## Ta(110) with 0.8×10¹⁴ Br/cm² on its terrace, etch step *Ta + *Br → TaBr(g) (the Ta is an adatom, and takes Br from the terrace), cell area 1.23 nm²
r2SCAN+rVV10 results
ZPE correction to Ea: -0.01 eV

## polar orthorhombic HfO₂ (Pca2₁), N_{O}-Si_{Hf} complex, charge +1, at a 3-fold site of O, C1 symmetry, local vibrational mode: the 3rd highest of 3
RPBE at r2SCAN's lattice results
remark: its lab check passed, but had no case like this; may lie within the host's longitudinal optical band
wave number within the harmonic approximation: 812 cm^-1

## HfO₂/SiO₂ on Si₀.₇₅Ge₀.₂₅(001) pseudomorphically strained to Si, O atom (bonded to 1 Si at 1.57 Å and 1 Hf at 2.10 Å with an angle of 139°; 2.6 Å from the defect's centre; 1.8 Å into the amorphous SiO2 from the SiO2/HfO2 interface nearest the channel's lower face) at interstitial H (charge -1; 2.0 Å into the amorphous SiO2 from the Si0.75Ge0.25/SiO2 interface at the channel's lower face) in a stack
PBEsol ΔSCF on HSE06 geometries results
remark: atoms' shifts narrowly missed their lab check; one small model of the interface; the alloy is an ordered stand-in; atoms move off their sites
change in the same atom's O 1s binding energy on introducing the defect: -2.23 eV
O 1s binding-energy shift excluding final-state screening, vs. the same atom with no defect: -2.00 eV
O 1s chemical shift due to final-state effects, relative to the same atom in the defect-free system: -0.23 eV

## ordered In₀.₂₅Al₀.₇₅P (P4̄3m), Bᵢ, alloy with ordered site occupancies
r2SCAN with HSE06 band edges results
remark: a lower state may be missing; a charge may not be stable; the host's gap may be too narrow
E(2+/+) - E_VBM: 0.52 eV
E_CBM - E(2+/+): 1.89 eV

## α-cristobalite SiO₂(101) surface with 4.9 single silanol groups per nm², band of the rock of CH3 bonded to N (mixed with the antisymmetric deformation of CH3 bonded to N; the highest in wavenumber of 3 such; 3 modes per cell) at the reacting site after the step La-O-H* + Hf(NMe2)4 → La-O-Hf(NMe2)3* + HNMe2 (earlier: LaCp3 binds at O-H and loses Cp as CpH, then H2O replaces the grafted group's Cp with OH, releasing CpH (twice)), simulation cell of 1.6 nm²
rev-vdW-DF2 results
remark: such values missed their lab check in r2SCAN+rVV10; other bonds also changed, which the equation doesn't show; the product may have lower forms
harmonic band position averaged over modes with intensities as weights: 1235 cm^-1

## ordered Mg₀.₅Zn₀.₅Se (P4̄m2), Kᵢ, alloy with ordered site occupancies
DD-RSH-CAM results
remark: the carriers may be the host's own; a lower state may be missing; this method missed its lab check
E(+/0) - E_VBM: 3.29 eV
E_CBM - E(+/0): 0.46 eV

## reaction AlCl3* → AlCl2* + Cl* on Al/Sc-terminated Al3Sc(111) precovered with 2.5 (MeCp) per nm², A = 2.03 nm²
harmonic transition-state theory on r2SCAN+rVV10//rev-vdW-DF2 results
remark: the same calculation in rev-vdW-DF2 missed its lab check on clean surfaces' barriers; the surface itself rearranges; the layer rearranges into a higher form than its reference, and a lower one may exist; an adsorbed state may be short-lived; it may split as it lands; the saddle has no imaginary mode on a rigid slab; may include a further rebuilding of the surface; may be too fast, as any rise to the separated fragments isn't counted
decadic logarithm of the forward rate coefficient in s⁻¹ at 200 °C: 11.8
decadic logarithm of the forward rate coefficient in s⁻¹ at 300 °C: 11.9
decadic logarithm of the forward rate coefficient in s⁻¹ at 400 °C: 11.9

## rearranged form of amorphous Al2O3 with F, one impact of a neutral 25 eV H atom, incident along the normal, aimed at a point 0.1 Å from the highest Al atom, on a line that passes 0.84 Å from F 1.3 Å above the top and 0.10 Å from Al at the top, slab at 0 K, depths below the host's highest atom, negative above it
r2SCAN molecular dynamics results
remark: one trajectory, not a mean; a learned potential made the glass
depth of the projectile at t = 5.6 fs: -0.67 angstrom
depth of the projectile at t = 6.6 fs: -0.87 angstrom
depth of the projectile at t = 8.6 fs: -1.78 angstrom
depth of the projectile at t = 10.5 fs: -2.70 angstrom
depth of the projectile at t = 11.5 fs: -3.16 angstrom
depth of the projectile at t = 13.4 fs: -4.07 angstrom

## dissociation of adsorbed HCHO into adsorbed CH₂ and O on Si/Ti-terminated C54 TiSi₂(131) (a < b < c setting)
rev-vdW-DF2 results
length of the breaking C-O bond in the transition state: 1.89 angstrom
modulus of the imaginary harmonic frequency of the transition structure on a rigid slab: 472 cm^-1
q_ads(TS), net Bader charge: -1.49 e
zero-point energy correction to the forward activation energy: -0.08 eV

## solid Y₂O₃ (Ia-3), etch reaction 1/2 Y2O3(s) + 3 HCl(g) + PEt3(g) → YCl3(PEt3)(g) + 1.5 H2O(g)
rev-vdW-DF2//r2SCAN+rVV10 results
remark: only r2SCAN+rVV10 has a lab check's verdict
overall reaction energy, normalised to the number of atoms removed: -0.35 eV

## quartz-type GeO₂, B_{Ge}, total magnetic moment 1 μB for q = 0 and 0 μB for q = -1
DD-r2SCAN results
E(0/-) - E_VBM: 3.49 eV
E_CBM - E(0/-): 4.34 eV

## outward diffusion of nitrogen at the Al-terminated γ-TiAl(110) surface, indices of the four-atom cell, the most weakly bound atom of an adsorbed layer of 4.4 N atoms/nm² (3 per cell), with the others left on the surface, from its most stable site 2.15 to 5 Å deep to that up to 2.15 Å deep
r2SCAN+rVV10 on rescaled rev-vdW-DF2 geometries results
remark: not checked against measurements; the slab may have a lower magnetic state; the shallow and deep sites lie at nearly one depth
Ea (overall, without ZPE): 2.29 eV

## gas-phase dissociative ionization e⁻ + La(NH2)(OiPr)2 → La(OiPr)2⁺ + NH2 + 2 e⁻
r2SCAN-D4//ωB97X-D3(BJ) results
remark: not checked against measurements
thermodynamic threshold (T = 0 K): 8.30 eV

## scission of surface-bound CCCHCC into surface-bound CCHCC and a carbon adatom on the Al/Ru termination of RuAl(110)
optB88-vdW//rev-vdW-DF2 results
remark: the same calculation in rev-vdW-DF2 missed its lab check
energy barrier for the surface reaction from the adsorbed initial state: 1.61 eV

## MFM capacitor at 0 V (ferroelectric: Pca21 Hf₀.₅Zr₀.₅O₂ (111), both electrodes: Rh (111)), 6 cation planes thick, ordered alloy, fcc Rh strained to fit the film, abrupt single-domain model, polarization counted from cubic fluorite, with 1/2 H added for each outermost cation at its top interface, polarized away from the top interface
RPBE on r2SCAN+rVV10 geometries results
remark: not checked against measurements; includes any change in the interface's reconstruction
energy of H addition to the stoichiometric interface, relative to H₂ at 0 K, uncorrected: -0.10 eV per H added

## rutile (TiO₂), Pd_{Ti}, total magnetic moment 1 μB for q = -1 and 2 μB for q = -2
HSE06 hybrid DFT results
remark: a lower electronic state was found; depends on the cell's size; the host also self-traps holes; such values missed their lab check
emission FWHM at 0 K for hole capture in charge state -2: 0.56 eV

## MoCl₅ adsorbed on Si₀.₅Ge₀.₅(100) with OH on the Si and H on the Ge of each dimer, on alternate sides of the row, molecular adsorbate, areal density 0.82 nm⁻²
RPBE-D3//r2SCAN+rVV10 results
remark: not checked against measurements; the gap nearly closes, so it's sensitive to the cell and method; one random arrangement of the alloy
adsorption energy (negative if bound): -1.48 eV

## HF-induced Hf–N bond rupture in the oxidized hafnium nitride surface model HfF₃-NH₂ under aqueous conditions, explicit solvation by 3 further H2O, 1 mol dm⁻³ etchant, mechanism in which the metal first coordinates the new ligand
r2SCAN-D4/SMD//B3LYP-D4 results
remark: this method missed its lab check; the metal has fewer neighbors than in many solids, so may react far more easily than its film; the metal may hold too few waters; ωB97M-V's barriers on metals are below measured ones
effective activation Gibbs energy at 25 °C (maximum rise above the lowest preceding minimum, reactants included): 46.0 kJ/mol
log10 of the reaction rate per bond in 1/s from the Eyring equation at 25 °C with 1 M etchant: 4.7

## amorphous In-Ga oxide (In:Ga = 3:1), O atom (neighbours In at 2.12 Å (which has 5 O), In at 2.21 Å (5 O), In at 2.21 Å (6 O), In at 2.23 Å (6 O); 2.67 Å from the defect) at an O vacancy (charge 0; the missing O was bonded to 4 In; nearest metals In at 1.8 Å, In at 2.0 Å, In at 2.4 Å, In at 2.6 Å and In at 3.3 Å)
HSE06 on r2SCAN geometries results
remark: such values missed their lab check; a learned potential made the glass; it may ionize in a larger cell; the sign means little, as η is near 1
¹⁷O quadrupole coupling constant (C_Q): -1.37 MHz
quadrupolar asymmetry parameter ηQ: 0.93

## bare (0001) face of beta-Si₃N₄, surface N atom (bonded to 2 Si, and to Si of the adsorbate; 0.3 Å below the adsorbate-free surface's top heavy atom) beside reacted trisilylamine (split into H6NSi3 (on N and Si) and 3 × H (on Si)), 0.67 nm⁻² coverage
PBEsol ΔSCF on r2SCAN+rVV10 geometries results
remark: its lab check passed, but had no case like this; the surface is metastable, as it has a lower form; other products may be lower
N 1s binding energy (referenced to the vacuum level of the adsorbate-free surface, calibrated to one measured line): 403.64 eV
N 1s chemical shift referenced to the substrate's own N 1s line: 0.82 eV

## B3-type GaN with Cr at 16.7% cation-site occupancy, fully relaxed, single Ga₄₀Cr₈N₄₈ SQS
DFT (PBEsol) results
remark: the same calculation in HSE06 missed its lab check; a structure has almost no gap, so the k-mesh may be too coarse
calculated electronic band gap (counting any defect levels): 0.00 eV

## cubic diamond (C), Be_{C}-Mg_{C} complex, most stable geometry for each charge state
DD-r2SCAN results
lowest diagonal component of the elastic dipole tensor in its principal axes, for charge state -1 and a Fermi level at the valence band edge (positive if it swells the crystal): 19.9 eV
elastic dipole P_mid (intermediate eigenvalue, positive for outward expansion of the crystal), charge -1, EF = VBM: 32.1 eV
maximum eigenvalue of the elastic dipole tensor Pij for q = -1 and EF = E_VBM (positive = expansive): 42.3 eV

## V2N (P-31m), Fe migration by the vacancy mechanism, on V's site, paired with a vacancy of V
PBEsol on r2SCAN geometries results
remark: not checked against measurements; activation energies built on it missed their lab check
barrier to migration parallel to the (001) plane: 2.54 eV
upper limit on the migration energy for diffusion in all three dimensions: 2.78 eV
highest transition-state energy among the impurity hops, referenced to the ground-state impurity–vacancy complex: 2.19 eV

## hexagonal La₂O₃, Hf_{La}-Oᵢ complex, charge 0, spin 1/2, about Cs symmetry, nucleus: La with 7 O at 2.37 to 2.72 Å, 2.42 Å from the atom with the most spin
PBEsol on HSE06 geometries results
remark: this charge is never the stable one
spin-up minus spin-down electron count in the atom's Voronoi cell: 0.019 electrons

## H_i defect in amorphous In-Hf oxide, cation ratio In:Hf = 5:1, realization no. 5 of the 155-atom cell
DD-PBE0 results
remark: a learned potential made the glass; not checked against measurements
(+1/-1) transition level below the conduction band minimum (most stable site for each charge state, hydride only for charge -1): -0.56 eV
energy of the conduction band minimum relative to the (+1/-1) transition level, between each charge state's most favourable site: -0.33 eV

## gas-phase electron-impact dissociative ionization of BBr3·py to neutral BBr3 + pyridine⁺, with 2 electrons outgoing, py: pyridine
CCSD(T)//ωB97X-D3(BJ) results
remark: not checked against measurements
thermodynamic threshold (T = 0 K): 10.48 eV

## solution-phase equilibrium [ScCl₂(H₂O)₅]⁺ ⇄ [ScCl₂(OH)(H₂O)₃] + H⁺ + H₂O (solvent: water)
ωB97M-V/SMD//B3LYP-D4 with 12 explicit outer waters results
remark: this method missed its lab check; the method's mean absolute error on like measurements is 1.6 log units; a species may have a lower form
−log Ka at 25 °C: 6.1
standard reaction Gibbs energy at 25 °C: 34.6 kJ/mol

## gas-phase reaction MoOF4 + Si(OCH3)(OSiH3)3 → Mo(OSi(OSiH3)3)(CH3O)F4, second reactant: a molecular model of a methoxy group; surface modeled: silica
ωB97M-V//ωB97X-D3(BJ) (ωB97X-V for some structures) results
remark: not checked against measurements
activation enthalpy ΔH‡ at 298 K for the singlet pathway from isolated reactants: 51.8 kJ/mol

## Ti₂N (titanium nitride) (P4₂/mnm), Rh_{Ti}, Δμi ≤ 0 and vacancy E_f ≥ 0 as the only bounds on the rich limits, no limits from other compounds
RPBE on r2SCAN geometries results
remark: not checked against measurements
defect formation energy of dissolved Rh, Ti-rich chemical potentials, bulk Rh reference: 1.95 eV
defect formation energy of dissolved Rh, N-rich chemical potentials, bulk Rh reference: 0.17 eV

## single Mg adatom on the Al(100) surface
transition-state theory on RPBE with r2SCAN+rVV10's prefactor results
remark: the same calculation in r2SCAN+rVV10 missed its lab check on barriers; the prefactor is assumed, and may be tenfold off
per-path rate constant for adatom exchange with a surface atom at 25 °C: 1.1e+09 s⁻¹
per-path rate constant for adatom exchange with a surface atom at 100 °C: 6.4e+09 s⁻¹
per-path rate constant for adatom exchange with a surface atom at 250 °C: 4.9e+10 s⁻¹
per-path rate constant for adatom exchange with a surface atom at 400 °C: 1.5e+11 s⁻¹

## hexagonal GaN, Fe_{Ga}-Sn_{Ga} complex, charge 0, spin 2, about Cs symmetry, nucleus: Ga with 4 N at 1.92 to 1.96 Å, 3.26 Å from the atom with the most spin, mean of 2 alike
HSE06 hybrid DFT results
remark: the isotropic part lacks core polarization
⁶⁹Ga isotropic hyperfine coupling: 4.45 MHz
anisotropic part (A∥ − a_iso)/2 of the ⁶⁹Ga hyperfine interaction: 0.61 MHz

## product complex for the gas-phase silylation reaction HfI₄ + SiHCl₃ → Hf(SiCl₃)I₃ + HI, 2S+1 = 1
ωB97M-V//ωB97X-D3(BJ) results
remark: not checked against measurements
enthalpy relative to the separated reactants at 298 K: 146.4 kJ/mol